Simulation summary

SCAN+rVV10 gives a germanium-for-tin substitution (Ge(Sn)) in cubic antiperovskite Ba3OSn (1 in every 7 substituted) (remark: doubtful: it includes the strain energy of another functional's geometry) an energy of substitution of 0.78 eV.